First-principles data

At the r²SCAN+D3(BJ)+SOC level, Ru4TaTi3 (P4/mmm) shows a density of states within about 0.4 eV of the Fermi level of 0.568 states/eV per atom.
At the HSE06 level, the (100) surface plane of FeIr2Pt (I-4m2) (7.6-Å-thick slab) shows a density of states within about 0.2 eV of the Fermi level of 0.480 states/eV per atom, a spin polarisation near the Fermi level of 2.36 % and a largest spin moment on one atom of 3.631 μB.
At the HSEsol level, Al3Ru2 (I4/mmm) shows a density of states within about 0.4 eV of the Fermi level of 0.194 states/eV per atom.
According to AM05, RbAg3Se2 (P-3m1) has an electron effective mass of 0.38 electron masses.
According to TM, Cu-site Hf in stannite Cu2HgSe4Sn (1 of 8 replaced) (remark: doubtful: it includes the strain energy of another functional's geometry) has a substitution energy of -0.17 eV.
At the rev-vdW-DF2 level, the (100) surface plane of Ge2MoZr2 (P4/mbm) (6.8-Å-thick slab) (remark: doubtful: it includes the strain energy of another functional's geometry) shows a surface energy of 2.32 J/m².
At the PBEsol level, Nb2TaW5 (I4/mmm) shows a density of states within about 0.4 eV of the Fermi level of 0.507 states/eV per atom.
According to PBEsol, the (100) surface plane of AgBO4Zn2 (I-42m) (4.7-Å-thick slab) has an ionization energy of 6.36 eV.